Calculated properties

r²SCAN + spin-orbit coupling predicts that ZnPbP14 in Pnma has a valence spin splitting of 0.00 meV, a valence spin splitting coefficient α of 0.00 eV Å, a conduction spin splitting of 0.00 meV and a conduction spin splitting coefficient α of 0.00 eV Å. r²SCAN + spin-orbit coupling gives Ca6AsN2I3 in C2/m a valence spin splitting of 0.00 meV, a valence spin splitting coefficient α of 0.00 eV Å, a conduction spin splitting of 0.00 meV and a conduction spin splitting coefficient α of 0.00 eV Å. r²SCAN + spin-orbit coupling predicts that Li3Ca2PaS6 in C2/m has a valence spin splitting of 0.00 meV, a valence spin splitting coefficient α of 0.00 eV Å, a conduction spin splitting of 0.00 meV and a conduction spin splitting coefficient α of 0.00 eV Å. r²SCAN + spin-orbit coupling gives C13H24OS2 in P21 a valence spin splitting of 0.00 meV and a conduction spin splitting of 2 meV. r²SCAN + spin-orbit coupling predicts that HgZn3S4 in Pmn21 has a valence spin splitting of 0.00 meV, a valence spin splitting coefficient α of 0.05 eV Å and a conduction spin splitting of 0.00 meV. r²SCAN + spin-orbit coupling gives BiAlTeO6 in P-31c a valence spin splitting of 0.00 meV, a valence spin splitting coefficient α of 0.00 eV Å, a conduction spin splitting of 0.00 meV and a conduction spin splitting coefficient α of 0.00 eV Å. r²SCAN + spin-orbit coupling gives Na2CeMgSe4 in P2/m a valence spin splitting of 0.00 meV, a valence spin splitting coefficient α of 0.00 eV Å, a conduction spin splitting of 0.00 meV and a conduction spin splitting coefficient α of 0.00 eV Å. r²SCAN + spin-orbit coupling predicts that PbHg2S2I2 in P4/mbm has a valence spin splitting of 0.00 meV, a valence spin splitting coefficient α of 0.00 eV Å, a conduction spin splitting of 0.00 meV and a conduction spin splitting coefficient α of 0.00 eV Å.